First-principles data

Within HSE06, a Si atom (bonded to 1 H at 1.47 Å and 3 O at 1.61 to 1.63 Å; 3.6 Å into the amorphous SiO2 from the interface) in a stack of SiO2/Si(001) stack compressed biaxially by 1.5% (remark: one small model of the interface) is found to have a net charge on Si from ground-state IAO population analysis of 1.59 e.